Calculated properties

A neutral vacancy on the niobium sublattice (VNb) in Hf2Ta2NbC5 (No. 139) (50-atom supercell, referenced to the pure elements) was studied in HSE06 (remark: doubtful: it includes the strain energy of another functional's geometry), where its formation energy equals 5.92 eV. CsRbTe (P4/nmm) was studied in r2SCAN, where its shear modulus (Hill average) equals 4.57 GPa, its Young's modulus (Hill average) equals 12.12 GPa, its elastic constant C11 equals 17.63 GPa, its elastic constant C12 equals 9.02 GPa, its elastic constant C13 equals 8.23 GPa and its elastic constant C33 equals 18.35 GPa. Within mBEEF, a neutral silicon-on-iron antisite defect (SiFe) in Fe2Si3 (No. 164) (Si-rich limit, 30-atom supercell) (remark: doubtful: it includes the strain energy of another functional's geometry) is found to have a formation energy of 0.66 eV. Within r2SCAN+D3(BJ), RhGaSe3 (No. 11) is found to have a hole mass (harmonic mean over directions) of 0.765 m_e. a (010)-oriented FeBi2F8 surface (No. 12) (7.3 Å thin film) was studied in r2SCAN+rVV10, where its electron affinity equals 3.25 eV. KGeH3 (No. 11) was studied in HSE06, where its shear modulus (Hill average) equals 6.80 GPa, its Young's modulus (Hill average) equals 16.96 GPa, its Poisson's ratio (Hill average) equals 0.248, its longitudinal speed of sound in a polycrystal equals 3.037 km/s, its transverse speed of sound in a polycrystal equals 1.759 km/s and its elastic Debye temperature equals 224.5 K. A bismuth dopant on a selenium site (BiSe) (site 1 of 3) in La3CuSnSe7 (No. 173) (1/14 substitution) was studied in PBEsol+U, where its net spin moment of the cell equals 1 μB and its largest spin moment on one atom equals 0.241 μB. Zn4Al3InN4O4 (No. 1) was studied in N12-SX, where its median energy of the optical transitions equals 10.02 eV. Within vdW-DF-cx, a neutral vacancy on the yttrium sublattice (VY) in Y2Ir4CuP3 (No. 115) (40-atom supercell, referenced to the pure elements) (remark: doubtful: it includes the strain energy of another functional's geometry) is found to have a formation energy of 5.10 eV. Within HSE06, Ge2N2O (Cm) is found to have a calculated widest gap near the Fermi level of 4.449 eV and a calculated gap between filled and empty levels of 4.449 eV. Within r2SCAN, MgZn4Se5 (No. 82) is found to have a volume of 23.4 Å³ per atom. Within MACE-MPA-0 (machine-learned potential), Al substituting for Si (site 10 of 10) in SnSi10C (Pm) (1 in 40) is found to have a substitution energy of 0.56 eV.